formula	symmetry	case	theory	d_min(Ce–O), q = 0 [Å]	Ce displacement from the ideal lattice site, charge state 0 [Å]	d_min(Ce–O), q = -1 [Å]	Ce displacement from the ideal lattice site, charge state -1 [Å]
HZO	P-1	Ce_Hf, ordered phase of the alloy	DD-RSH-CAM	2.14	0.06	2.22	0.10